[HSE06] BaS3Sr2 in Immm: ΔEf = -2.31 eV atom⁻¹
[optB88-vdW] Au3InAl2 in P4/mmm: ΔEf = -0.23 eV atom⁻¹
[AM05] AgCl4Cs2F2Tl in I4/mmm (remark: doubtful: it includes the strain energy of another functional's geometry): ΔEf = -1.44 eV atom⁻¹
[TPSS] FeB-type SiTi in Pnma: ΔEf = -0.83 eV atom⁻¹ [experimental value: formation enthalpy -39.2 kcal/mol, or -0.85 eV/atom (298 K)]
[r2SCAN] MoB3 in R-3m: ΔEf = -0.34 eV atom⁻¹
[PBEsol] HfO6TaV in P4_2nm: ΔEf = -2.91 eV atom⁻¹
[OFR2] GaO4V in P2/c: ΔEf = -2.20 eV atom⁻¹
[MACE-MPA-0 (machine-learned potential)] AlGa3Sr2 in P-6m2: ΔEf = -0.45 eV atom⁻¹
[r²SCAN+rVV10] AlAsBN in Amm2: ΔEf = -0.65 eV atom⁻¹
[LAK] AlB2GaN4 in Cm (remark: doubtful: it includes the strain energy of another functional's geometry): ΔEf = -0.83 eV atom⁻¹
[PBEsol] AgAu2Zn in Pm: ΔEf = -0.10 eV atom⁻¹
[optB88-vdW] OsTi3 in Immm: ΔEf = -0.44 eV atom⁻¹